Simulation summary

## V_O defect in the interface region of a-ZrO2 on a-Al2O3, 0.1 angstroms inside the Al2O3 (amorphous) from interface 1
r²SCAN results
remark: one site in one model; shallow levels aren't counted; the defect moves or rebonds away from this site; a lower structure may be missing
stable charge with the Fermi level at the VBM of amorphous ZrO2: 2 e
stable charge with the Fermi level at the CBM of amorphous ZrO2: 1 e

## pristine (10-10) facet of hexagonal wurtzite ZnO, etch step (*F)(*O)3ZnF → the surface without it + ZnF2(g) (ZnF2 leaving; once the site has reacted with 2 HF), 1.34 nm² surface cell
r2SCAN+rVV10 results
remark: not checked against measurements
reaction energy (to the separated products): 3.68 eV
desorption energy of the gaseous product: 1.93 eV

## gaseous ReF6, name: rhenium hexafluoride
binary-encounter-Bethe (BEB) theory on G0W0 levels//ωB97X-D3(BJ) results
remark: not checked against measurements
electron-impact ionization rate coefficient (Maxwellian electrons, kT = 2 eV): 3.1e-17 m³/s
electron-impact ionization rate coefficient (Maxwellian electrons, kT = 3 eV): 4.7e-16 m³/s
electron-impact ionization rate coefficient (Maxwellian electrons, kT = 5 eV): 5.4e-15 m³/s
electron-impact ionization rate coefficient (Maxwellian electrons, kT = 10 eV): 4.4e-14 m³/s

## diamond-cubic Ge (space group Fd-3m), Cd on Ge's site, at the measured lattice, charge -1, spin 1/2, about Cs symmetry, nucleus: Ge with 4 Ge at 2.44 to 2.45 Å, 3.92 Å from the atom with the most spin
PBEsol on HSE06 geometries results
remark: probably depends on the cell's size; sensitive to the k-mesh; the isotropic part lacks core polarization
isotropic ⁷³Ge hyperfine coupling a: -3.03 MHz
axial ⁷³Ge hyperfine coupling b (A∥ = a + 2b): -1.25 MHz

## β-Ga2O3 (space group C2/m), Ca on Ga's site next to a vacancy of O, charge +3, spin 1, on the Ga site with 4 O at a mean 1.84 Å and the O site with 3 Ga at a mean 1.91 Å, about C1 symmetry, nucleus: Ga with 4 O at 1.81 to 1.91 Å, 1.91 Å from the atom with the most spin, mean of 2 alike
PBEsol on HSE06 geometries results
remark: the isotropic part lacks core polarization
isotropic ⁶⁹Ga hyperfine coupling a: -33.6 MHz
axial ⁶⁹Ga hyperfine coupling b (A∥ = a + 2b): -0.62 MHz

## amorphous In-Ga-Zn oxide (In:Ga:Zn = 2:3:1), In atom (bonded to 6 O; 3.64 Å from the defect) at an O vacancy with one H 3.9 Å away (charge -1; as H on metal; the missing O was bonded to 1 In, 2 Ga and 1 Zn; the metals nearest to the vacant site are Zn at 1.5 Å, Ga at 1.8 Å, Ga at 2.1 Å, Zn at 2.6 Å and In at 3.6 Å)
r²SCAN results
remark: such values missed their lab check, which had only other elements; a learned potential made the glass; metals trap two of the electrons, and in HSE06 such forms are almost never as stable as charge +1
quadrupole coupling C_Q of ¹¹⁵In: -164 MHz
field-gradient asymmetry η: 0.73

## crystalline BAs (F-43m) containing 3.12 Mg_B impurities per hundred B sites (1.1×10²¹ cm⁻³), periodic neutral impurities, r2SCAN lattice of the undoped host, spin-orbit coupling neglected
TASK on r2SCAN geometries results
remark: the same calculation in HSE06 missed its lab check
optical effective mass (undoped host with as many holes in rigid bands): 0.311 m_e
unscreened plasma energy (undoped host with as many holes in rigid bands): 2.25 eV

## bare (110) face of GaAs, Zr atom (bonded to 4 N, and to As of the surface) of intact adsorbed Zr(NMe2)4, areal coverage of 0.74 per square nanometer
r2SCAN+rVV10 results
shortest bond length Zr-N: 2.02 Å
longest bond length Zr-N: 2.26 Å
bond length Zr-As (to the surface): 2.88 Å
height above the adsorbate-free surface's top heavy atom: 2.4 Å

## wurtzite aluminium nitride (space group P63mc, no. 186), substitutional Ca impurity at the Al site next to a substitutional Mg impurity at the Al site (Ca(Al)–Mg(Al)), charge 0, spin 1, about Cs symmetry, nucleus: N with 3 Al at 1.92 to 1.94 Å and 1 Ca at 2.22 Å, with the most spin
HSE results
remark: the ground state is unsure
principal ¹⁴N hyperfine value (smallest in size): -5.81 MHz
principal ¹⁴N hyperfine value (middle in size): -5.89 MHz
principal ¹⁴N hyperfine value (largest in size): 47.4 MHz
core-polarization part of the isotropic ¹⁴N hyperfine coupling: -17.6 MHz

## reaction Ir(C2H4)2(Cp)* → Ir(cyclo[CCHCHCHCH])(C2H4)2* + H* on Ir(111)
RPBE//rev-vdW-DF2 results
remark: the barrier may be too low, as DFT didn't follow the whole path; no saddle, as the path falls straight to the products; the reactant is unbound in this method, so this means little
energy of the proposed path's top above the adsorbed reactant: 0.30 eV

## reaction ZrCp2* → Zr(cyclo[CCHCHCHCH])(Cp)* + H* on Al-terminated D023-ZrAl3(110)
harmonic transition-state theory on r2SCAN+rVV10//rev-vdW-DF2 results
remark: the same calculation in rev-vdW-DF2 missed its lab check on barriers; an adsorbate's ring lies on the surface, and has nearly left its metal
log10 of the backward rate constant in s⁻¹ (300 °C, per site at unit coverages): 0.9

## NbAl3 (space group I4/mmm), N trapped at a vacancy of Nb, N next to 5 Al, including the vacancy's formation, N taken from NH3 with release of H2, removed Nb referred to the pure element
r2SCAN+rVV10 on rescaled r2SCAN geometries results
remark: not checked against measurements
solution energy (without zero-point energy): 3.07 eV
solution energy (with zero-point energy from r2SCAN): 2.64 eV

## *SiCl3N(CH3)2 → *SiCl2N(CH3)2 + *Cl on Mo5Si3(110) (Si-terminated)
harmonic transition-state theory on RPBE//rev-vdW-DF2 results
remark: the saddle is mainly another motion than the bond's breaking; the reactant is unbound in this method, so this means little
log10 of the forward rate constant in s⁻¹ (200 °C): 2.5
log10 of the forward rate constant in s⁻¹ (300 °C): 4.1
log10 of the forward rate constant in s⁻¹ (400 °C): 5.2

## interstitial oxygen in amorphous indium zinc oxide (In:Zn = 5:1)
DD-PBE0 results
remark: a learned potential made the glass; not checked against measurements; it may sooner change its charge at most sites; a lower hop is often missed
standard deviation over sites of the lowest single-hop barrier (charge -2, the spare oxide ion moves on): 0.33 eV
standard deviation over sites of the lowest single-hop barrier (charge 0, the O-O bond passes to another pair of O): 0.20 eV

## beryllium- and hafnium-codoped wurtzite AlN, with 12.5% and 12.5% of cation sites occupied, respectively, 0 GPa, Al36Be6Hf6N48 quasirandom supercell, single configuration
HSE06 on r2SCAN+rVV10 geometries results
remark: this method missed its lab check
calculated band gap (counting any defect levels): 3.6 eV

## TiAl3 (space group I4/mmm), Sb migration by the vacancy mechanism, on Al's site, paired with a vacancy of Al
optB86b-vdW on r2SCAN geometries results
remark: not checked against measurements; an upper bound; activation energies built on it missed their lab check
migration barrier (within the (001) plane): 0.86 eV
upper bound on the migration barrier (in all three dimensions): 1.59 eV
top of the highest hop in which the guest moves (above the lowest guest-vacancy pair): 0.75 eV

## GaAl3P4 (space group P-43m, no. 215), substitutional Mo impurity at the Ga site (Mo(Ga)), ordered alloy
HSE results
remark: less sure for a partly filled d or f shell
transition level above valence band (+1/0): 1.32 eV
transition level below conduction band (+1/0): 0.99 eV
transition level above valence band (0/-1): 1.92 eV
transition level below conduction band (0/-1): 0.39 eV

## cubic SrTiO3 (Pm-3m) with Ta at 12.5% of the Ti positions and a dopant density of 2.1 × 10²¹ /cm³, periodic neutral impurities, r2SCAN lattice of the undoped host, spin-orbit coupling neglected
r²SCAN results
remark: not checked against measurements; forms that distort the whole host were lower
dopant scattering potential for electrons (rms matrix element times cell volume, between states 0.80 Å⁻¹ apart and 0.09 eV from the band edge): 10 eV Å³

## (101) surface of α-cristobalite SiO2 with a single-silanol density of 4.9 nm⁻², N atom (in C2H7NOSb; bonded to 2 C and Sb; accepting an H bond from O) of the adsorbed product of the step O-Sb(NMe2)2* + H2O → O-Sb(NMe2)(OH)* + HNMe2 (earlier: Sb(NMe2)3 binds at O-H and loses NMe2 as HNMe2), areal coverage of 0.61 per square nanometer
HSE06 ΔSCF on r2SCAN+rVV10 geometries results
remark: not checked against measurements; the product may have lower forms; less sure, as electrons probably drifted into a level that the hole pulls down
core-level N 1s binding-energy shift (relative to N bonded to 2 C and Sb in gaseous Sb(NMe2)3): 1.27 eV

## a-Sc2O3, one Ne atom, at one cell's bottleneck, in a ring of 4 Sc and 4 O atoms, centred 1.92 Å from the nearest atom of the undisturbed glass, closest contact Ne to O 2.16 Å, at the transition state
r2SCAN+rVV10 results
remark: a learned potential made the glass
harmonic wavenumber of the guest with the glass held still (highest mode): 440 cm-1
harmonic wavenumber of the guest with the glass held still (2nd highest mode): 340 cm-1

## reaction NiCp(NO)* + H* → Ni(NO)* + CpH* on Si-terminated NiSi2(111) precovered with 7.8 H per nm², surface cell area 1.15 nm²
harmonic transition-state theory on optB88-vdW//rev-vdW-DF2 results
remark: the same calculation in rev-vdW-DF2 missed its lab check on clean surfaces' barriers; the layer rearranges into a higher form than its reference, and a lower one may exist; the surface itself rearranges; DFT didn't follow the whole path; may be too fast, as any rise to the separated fragments isn't counted
log10 of the forward rate constant in s⁻¹ (200 °C, per site at unit coverages): 5.7
log10 of the forward rate constant in s⁻¹ (300 °C, per site at unit coverages): 6.9
log10 of the forward rate constant in s⁻¹ (400 °C, per site at unit coverages): 7.8

## rock-salt MgO with 1 Sc for Mg and 1 N for O in 16 formula units, lowest arrangement found, stress-free, space group I4mm, pseudocubic axes a ≤ b ≤ c, single domain at 0 K and fixed strain
LDA results
remark: not checked against measurements; r2SCAN+rVV10 misses the rise in permittivity seen in real (Be,Mg)O films
permittivity between fields of ±1 MV/cm (along c): 10.9
polarization induced by 1 MV/cm (along c): 0.88 μC/cm²
energy density stored at 1 MV/cm (along c): 0.44 J/cm³

## amorphous Si40O70 cell representing SiOₓ at x = 1.75, reaction Si-Si + NH3 → Si-NH2 + H-Si of one molecule with one Si-Si bond, for a typical Si–Si bond of 2.32 Å, with 3 O and 1 Si neighbors on the attacked atom and 2 O and 2 Si on the leaving atom, whose other bonds make angles of 106°, 106° and 117° with this bond
r2SCAN on r2SCAN+rVV10 geometries results
remark: barely checked against measurements; the glass is a bond-switching model; probably about 0.2 eV too low, to judge by coupled cluster on molecules; the search may have missed a lower form
transition-state energy (relative to the free gas and the empty glass): 3.10 eV

## a-InGaZnO4 terminated by OH at an areal density of 6.9 nm⁻², band of the O-H stretch of hydrogen-bonded OH bonded to Ga and In (one mode per cell) at the reacting site after the step O-AlCl2* + H2O → O-AlCl(OH)* + HCl (earlier: AlCl3 monomer binds at O-H and loses Cl as HCl), cell area 1.2 nm²
rev-vdW-DF2 results
remark: not checked against measurements; one small patch, and a learned potential made the glass; the product may have lower forms
infrared intensity (per cell, field normal to the surface): 9.9 km/mol

## initial complex formed between WOCl4 and SiHCl in the gas phase en route to the insertion product WO(SiHCl2)Cl3, spin singlet
ωB97X-D3(BJ) results
entropy at 298 K and 1 bar relative to the separated reactants: -163.4 J/(mol K)
W-H distance (additional bond between the two reactants): 2.05 Å
W-H Mayer bond order (additional bond between the two reactants): 0.29
total Hirshfeld charge on the first reactant's atoms: 0.11 e

## the reaction SiH4* → SiH3* + H* on Si-terminated TaSi2(10-12) precovered with 7.9 CH3 per nm², 1.53 nm² cell
harmonic transition-state theory on r2SCAN+rVV10//rev-vdW-DF2 results
remark: the same calculation in rev-vdW-DF2 missed its lab check on clean surfaces' barriers; the layer has a lower arrangement that the search missed; the surface itself rearranges; the layer rearranges into a higher form than its reference, and a lower one may exist; any barrier to entering the layer is left out
log10 of the reaction probability per collision from the gas (300 °C, if the layer doesn't block it): 0.0

## reaction HI* → H* + I* on Ru/Si-terminated CsCl-type RuSi(110) precovered with 5.1 I per nm², surface cell area 0.97 nm²
rev-vdW-DF2 results
remark: not checked against measurements; the layer rearranges into a higher form than its reference, and a lower one may exist
reaction energy (each species adsorbed separately): -0.30 eV

## monoclinic zirconium(IV) oxide, substitutional Mn impurity at the Zr site (Mn(Zr)), charge -2, spin 5/2, about C1 symmetry, nucleus: Zr with 7 O at 1.97 to 2.33 Å, 3.85 Å from the atom with the most spin
DD-PBE0 on HSE06 geometries results
remark: not checked against measurements
quadrupole coupling eQVzz/h of ⁹¹Zr: -21.7 MHz

## Ge–Si bond cleavage in GeH2(SiH3)-SiH3 (a cluster model of SiGe) by F⁻ in aqueous solution, with 4 extra water molecules treated explicitly, 1 mol L⁻¹ etchant, direct pathway involving no adduct
ωB97M-V/SMD//B3LYP-D4 results
remark: this method missed its lab check; the change with temperature is unreliable; ωB97M-V's barriers for Ge and SiGe are far above those from measured etch rates
Gibbs energy barrier at 80 °C (largest rise from the reactants or any minimum reached first): 176.6 kJ/mol
log10 of the Eyring rate per bond in s⁻¹ (80 °C, 1 mol/L of etchant): -13.2

## amorphous InGaO_x (In/Ga = 2/1), O atom (bonded to 1 In and 2 Ga at 1.86 to 2.22 Å), defect-free, melt-quenched sample 8
LAK on r2SCAN geometries results
remark: such values missed their lab check; a learned potential made the glass
quadrupole coupling C_Q of ¹⁷O: 4.54 MHz

## the reaction cyclo[C(O)CH2CH2CCHCH2CH2CH]* → cyclo[C(O)CCH2CH2CHCCH2CH2]* + H* on Pt(111)
optB88-vdW//rev-vdW-DF2 results
remark: not checked against measurements
reaction energy (each species adsorbed separately): 0.04 eV

## hydroxylated α-Al2O3(0001), with 15.3 bridging OH per nm², band of the bend of OH bonded to two Al (the 2nd highest in wavenumber of 3 such; 2 modes per cell) at the reacting site before the step O-H* + SiPh(OMe)3 → O-SiPh(OMe)2* + MeOH, 1.4 nm² cell
rev-vdW-DF2 results
remark: such values missed their lab check in r2SCAN+rVV10; less sure, as it couples to atoms that were held
harmonic wavenumber (intensity-weighted mean): 791 cm-1